Calculated properties

crystal; space group; case; method; remark; result
Cl diffusion along the Σ5 (310)[001] symmetric tilt grain boundary in fcc Rh; -; -; GGA-PBEsol; the same calculation in r2SCAN missed its lab check; activation energy Q for diffusion parallel to [1-30], incl. any defect formation 1.37 eV
Ga vacancy plus 3 H near the interface of Al2O3 on GaN(0001); -; 0.8 Å into the GaN from interface 1, the Ga face, (0001), of GaN against Al2O3; HSE06; "one site in one model; the defect moves or rebonds away from this site; its depth differs with its charge; this method missed its lab check"; A_iso(14N) of the atom with the highest spin population, q = +5 18.0 MHz
Si; Fd-3m, no. 227; Cu_Si at the extrinsic Frank partial, Burgers vector 1/3⟨111⟩, line along ⟨110⟩, fault plane (111), core structure: 5/7 ring, with every atom fourfold, one defect per 15.4 Å of line; r²SCAN; -; "Cu nearest-neighbour distance at the dislocation core (q = -1) 2.34 Å; Loewdin partial charge of the copper atom at the dislocation core, for overall defect charge -1 0.72 e; distance of the lowest-energy site from the dislocation core centre, charge state -1 2.2 Å; excess Voronoi volume of its most stable site in the clean dislocation core, for charge state -1 5.0 %"
cubic Y2O3; Ia-3; Hf on Y's site next to Zr on Y's site, charge +1, spin 1/2, on the Y site with 6 O at a mean 2.28 Å and the Y site with 6 O at a mean 2.28 Å, about C1 symmetry, nucleus: Y with 6 O at 2.23 to 2.44 Å, 3.82 Å from the atom with the most spin; r2SCAN on HSE06 geometries; "hardly checked against measurements for such a metal; the isotropic part lacks core polarization"; "isotropic part of the ⁸⁹Y hyperfine tensor -18.6 MHz; ⁸⁹Y uniaxial hyperfine constant (A∥ − a_iso)/2 -2.88 MHz"
α-As2Se3; -; point defect Ag_As, on the 4e site with 3 Se neighbours at a mean 2.42 Å; r2SCAN+rVV10; -; "Bader charge of the Ag atom in charge state +2 0.39 e; Bader charge of the Ag atom in charge state 0 0.38 e; Bader charge of the Ag atom in charge state -1 0.39 e; Bader charge of the Ag atom in charge state -2 0.32 e"
Al-site-doped AlAs (F-43m) with 6.8×10²⁰ Sn atoms per cm³ (3.12% of that sublattice); -; periodic array of neutral dopants, at the undoped r2SCAN lattice, no spin-orbit coupling; TASK on r2SCAN geometries; "not checked against measurements; dopant states pin the Fermi level, so the carrier count is an estimate"; "band velocity relative to the undoped band's (corrected for the array's band folding, conduction band, at the level that 0.5 electrons per dopant would reach) 0.88; spectral weight kept by the unfolded band (conduction band, at the level that 0.5 electrons per dopant would reach) 81 %; share of the band on Sn (conduction band, at the level that 0.5 electrons per dopant would reach) 13 %; share of the band on the replaced atom before doping (conduction band, at the level that 0.5 electrons per dopant would reach) 1.7 %"
gaseous PtCp(OH)3; -; -; ωB97M-V//ωB97X-D3(BJ); -; ground-state spin multiplicity (2S+1) 1
aqueous reaction with reactants HBr and Cd(OH)(SeH)(H2O)2 and products CdBr(OH)(H2O)2 and SeH2; -; undissociated molecules at 1 mol/L in pure water, no explicit solvent; DLPNO-CCSD(T)/CBS//B3LYP-D4 plus ωB97M-V/SMD solvation; checked against only a few measurements; Δ_rG(25 °C) -46.8 kJ mol⁻¹
sublimation 1/3 Cu3(C9H15N2)3(s) → CuC9H15N2(g) (C9H15N2 has SMILES CC(C)c1cc(C(C)C)[n-]n1); -; molecular crystal, space group P21/c, 4 formula units per primitive cell; rev-vdW-DF2; "this method missed its lab check on differences between like compounds; this functional's sublimation energies depend on the pseudopotentials"; "energy of sublimation in the static-lattice approximation 346.6 kJ mol⁻¹; subl. enthalpy (298 K, ΔE_static − 2RT approximation) 341.6 kJ mol⁻¹"
Al2 Pt1; Fm-3m, no. 225; molybdenum diffusion by exchange with a vacancy, on Al's site, paired with a vacancy of Al, rich limits set by the pure elements or spontaneous vacancies, ignoring other compounds; r²SCAN; "this method missed its lab check; diffusion in real samples may be far faster"; "Pt-rich activation energy for diffusion via equilibrium vacancies 2.33 eV; Al-rich activation energy for diffusion via equilibrium vacancies 3.78 eV"
hafnon (HfSiO4); -; V_Hf-Si_Hf complex, charge 0, spin 1, about C1 symmetry, nucleus: Si with 4 O at 1.60 to 1.70 Å, 4.42 Å from the atom with the most spin; PBEsol on HSE06 geometries; the isotropic part lacks core polarization; "²⁹Si isotropic hf coupling (A_xx + A_yy + A_zz)/3 14.2 MHz; ²⁹Si anisotropic HFCC A_aniso (A∥ = A_iso + 2A_aniso) -0.38 MHz"
bare Cu(100); -; N atom (bonded to 2 H, and to 2 Cu of the surface) of intact adsorbed NH2, coverage 0.99 per nm²; PBEsol ΔSCF on r2SCAN+rVV10 geometries; -; BE(N 1s) relative to the Fermi edge with single-line experimental calibration 397.67 eV
HCHO* → HCO* + H* on Ru(0001) precovered with 1.3 cod nm⁻²; -; 1.59 nm² cell, cod: 1,5-cyclooctadiene; r2SCAN+rVV10//rev-vdW-DF2; "the same calculation in rev-vdW-DF2 missed its lab check on clean surfaces' barriers; any barrier to entering the layer is left out"; E_TS − E(gas-phase reactant) -1.39 eV
nitrogen vacancy near the Si3N4/GaN(1-100) interface; -; 3.4 Å into the GaN from interface 2, at a site bonded to 4 Ga; r²SCAN; "one site in one model; one charge is only metastable; the same calculation in HSE06 missed its lab check"; Fermi level position above the GaN VBM where the stable charge state changes between 0 and -1 2.39 eV
ZrSi2; Cmcm; Mo on Zr's site; r²SCAN; -; "Bader charge on Mo 0.41 e; local magnetic moment on Mo 0 Bohr magnetons; relaxation volume ΔV_rel -8.3 Å3; closest Mo-Si contact 2.65 Å"
wurtzite AlN; P63mc; Si on Al's site next to Y on Al's site, charge 0, spin 1/2, about C1 symmetry, nucleus: Al with 4 N at 1.87 to 1.90 Å, 3.13 Å from the atom with the most spin; r2SCAN on HSE06 geometries; the isotropic part lacks core polarization; "²⁷Al isotropic hyperfine coupling constant 36.2 MHz; ²⁷Al anisotropic hyperfine constant b (A∥ = a + 2b) 1.92 MHz"
β-Ga2O3 (C2/m) with Nb on 1.67% of the Ga sites (6.3×10²⁰ cm⁻³); -; periodic array of neutral dopants, site beside 6 O, at the undoped r2SCAN lattice, site symmetry m, no spin-orbit coupling; r²SCAN; "not checked against measurements; dopant states pin the Fermi level, so the carrier count is an estimate"; "mean energy of the 2nd-lowest spin-majority Nb d-like level in the CB above the VB edge 3.91 eV; onset of the second-lowest majority-spin Nb d-derived conduction-band level above the VBM 3.80 eV; top of the second-lowest majority-spin Nb d-derived conduction-band level, measured from the valence band maximum 3.99 eV; filling of the second-lowest majority-channel Nb d resonance in the conduction band 2 %; Nb weight of the second-lowest majority-spin Nb d level in the CB 77 %"
silicon-rich amorphous SiN:H containing 13 at.% hydrogen (modeled as Si52N56H16); -; reaction Si-N + HCl → Si-Cl + H-N of one molecule with one Si-N bond, at one 1.75 Å bond picked as typical, with the attacked Si bonded to 1 H and 3 N, and the leaving N to 3 Si at angles of 108° and 133° to the bond; r2SCAN on r2SCAN+rVV10 geometries; "the same calculation in r2SCAN+rVV10 missed its lab check on reaction energies; the glass is a bond-switching model"; reaction energy ΔE referenced to the isolated molecule and the bare glass, negative if favorable 0.47 eV
Pt(MeCp)Me3 adsorbed on bare TiN(111), ending in Ti; -; coverage 1.08 per nm², reacted: split into PtC8H11 (on Ti), 2 × H (on Ti) and CH3 (on Ti), 4 Pt-C and 2 C-H bonds opened; rev-vdW-DF2; "the same calculation in r2SCAN+rVV10 missed its lab check; other products may be lower"; adsorption energy of the reacted state relative to the gas-phase molecule (negative if exothermic) -10.09 eV
Cl substituting for Co at the coincidence interface of B20 CoSi(001) with TiN(001); -; most stable site, one solute atom per 0.77 nm², matched at 4:9 surface cells, rotated by 0°, TiN strained by -2.4% and -2.4%; r²SCAN; "an idealized interface, with no sites tried inside the TiN; r2SCAN probably overstates its magnetism; the host has moments that may be an artifact; the interface was relaxed in a higher electronic state"; "distance between the chlorine solute and its closest cobalt neighbor 2.16 Å; distance between the chlorine solute and its closest silicon neighbor 2.23 Å; distance between the chlorine solute and its closest titanium neighbor 2.30 Å; distance between the chlorine solute and its closest nitrogen neighbor 2.82 Å; Bader charge of the Cl solute -0.81 e; atomic volume of the Cl solute (Voronoi) 15.2 Å3"
an O vacancy with added H near the interface of SiO2 on the polar faces of GaN; -; 1.2 Å into the amorphous SiO2 from interface 1, the Ga face, (0001), of GaN against SiO2; HISS; "one site in one model; includes a wider rearrangement of the stack; not checked against measurements"; "hydrogen binding energy (positive when bound, relative to the free atom) for a charge-conserving reaction at q = +1 3.57 eV; E_bind(H) (isolated-atom reference, exothermic positive, E_F = E_CBM of GaN) 3.41 eV"
the reaction AlH(CH3)2* → AlH(CH3)* + CH3* on Al-terminated γ-TiAl(110) precovered with 3.7 CH3CH(CH3)O per nm²; -; 1.37 nm² cell; harmonic transition-state theory on optB88-vdW//rev-vdW-DF2; "the same calculation in rev-vdW-DF2 missed its lab check on clean surfaces' barriers; an adsorbed state may be short-lived; the layer rearranges into a higher form than its reference, and a lower one may exist; the search may have missed a lower arrangement of the layer; the barrier may be far too high, as the top wasn't joined to the reactant; no saddle, as the path falls straight to the products; further bonds break past the saddle"; "log10 of the rate constant of the forward reaction in s⁻¹ at 200 °C 2.7; log10 of the rate constant of the forward reaction in s⁻¹ at 300 °C 4.4; log10 of the rate constant of the forward reaction in s⁻¹ at 400 °C 5.6"
Ta substituting for Al at the Σ5 (310)[001] symmetric tilt grain boundary in θ-CuAl2; -; 1.1 solute atoms per nm²; PBEsol + Landauer transport; "the same calculation in r2SCAN missed its lab check on pure metals' clean boundaries; may include another fault beside the boundary; may not be converged"; "Δγ_GB (specific resistance change from the clean GB) 0.222 fΩ m²; RA 0.669 fΩ m²; mean probability of electron backscattering at the interface 39.0 %; Landauer conductance per unit cross-sectional area 0.5834 ×10¹⁵ S/m²"
hydroxylated monoclinic HfO2(-111), with 2.3 terminal OH, 2.3 bridging OH and 2.3 H2O per nm²; -; "C atom (in C9H21O3Ti; bonded to 3 H and C; one of 6 alike) of the adsorbed product of the step O-H* + Ti(OiPr)4 → O-Ti(OiPr)3* + iPrOH, coverage 0.76 per nm²"; HSE06 ΔSCF on r2SCAN+rVV10 geometries; "not checked against measurements; the product may have lower forms"; core-level C 1s binding-energy shift (relative to C bonded to 3 H and C in gaseous Ti(OiPr)4) -0.55 eV
AlN in the NaCl (B1) structure containing 4.17% calcium and 4.17% germanium on the metal sites; -; stress-free, one quasi-random Al44Ca2Ge2N48 cell; LDA; not checked against measurements; unit-cell dimension a 4.055 Å
the aqueous cleavage of the Si-Si bond of Si(SiH3)F2-SiH3 (a cluster model of silicon) by HF2⁻; -; no further explicit waters, etchant at 1 mol/L, associative path; B3LYP-D4/C-PCM; "this method missed its lab check; with so few waters the barrier may be far off"; Gibbs free energy rise ΔG (25 °C, between the two barrier-defining points of ωB97M-V) 77.7 kJ mol⁻¹
LaF3(0001); -; ligand transfer F* + TaCl5 → Cl* + TaFCl4, which hands Cl to a top La atom (originally bonded to 9 F), 1.33 nm² cell; transition-state theory on HSE06-D3(BJ)//r2SCAN+rVV10; "r2SCAN+rVV10 missed its lab check on barriers; a higher saddle may lie on the way; a lower path may exist; other bonds change too; the products lie above the transition state; the saddle may be that of another motion"; "log10 of the unimolecular rate constant in s⁻¹ at 150 °C, adsorbed state to transition state 4.6; log10 of the unimolecular rate constant in s⁻¹ at 250 °C, adsorbed state to transition state 6.1; log10 of the unimolecular rate constant in s⁻¹ at 350 °C, adsorbed state to transition state 7.2"
hexagonal BN; -; V_N-C_N complex, at the measured lattice, charge +1, spin 1/2, about Cs symmetry, nucleus: N with 3 B at 1.44 to 1.45 Å, 2.58 Å from the atom with the most spin; r2SCAN on HSE06 geometries; -; "quadrupolar coupling constant C_Q for nitrogen-14 -0.26 MHz; spin-up minus spin-down electron count in the atom's Voronoi cell 0.029 electrons"
the gas-phase oxidative addition Ru(CH2CHCHCH2)(CO)2 + GeH4 → RuH(CH2CHCHCH2)(GeH3)(CO)2; -; -; PBE0-D3(BJ) on a saddle from the learned potential OrbMol-v2; "not checked against measurements; DFT didn't confirm this saddle"; electronic energy of the singlet transition state relative to the separated reactants 41.4 kJ mol⁻¹
alpha-Al2O3; R-3c; C on Al's site next to Ge on Al's site, charge +1, spin 1/2, about C3 symmetry, nucleus: Al with 6 O at 1.88 to 1.96 Å, 2.75 Å from the atom with the most spin; PBEsol on HSE06 geometries; the isotropic part lacks core polarization; "²⁷Al isotropic hyperfine coupling constant -2.49 MHz; ²⁷Al anisotropic hyperfine constant b (A∥ = a + 2b) 1.75 MHz"
HfF4(100) slab; -; ligand transfer F* + Sn(CH3)4 → CH3* + SnF(CH3)3, which hands CH3 to a top Hf atom (originally bonded to 6 F), 1.52 nm² cell; r2SCAN+rVV10; -; length of the newly formed C-Hf bond in the product 2.16 Å
Al(CH3)2Cl adsorbed on the mixed aluminum/cobalt-terminated (110) face of CoAl already covered with 6.6 CO species per square nanometer; -; 0.91 nm² cell; r2SCAN+rVV10//rev-vdW-DF2; "the same calculation in rev-vdW-DF2 missed its lab check on clean surfaces; the slab's lower magnetic state isn't used"; E_ad (negative = bound) -1.12 eV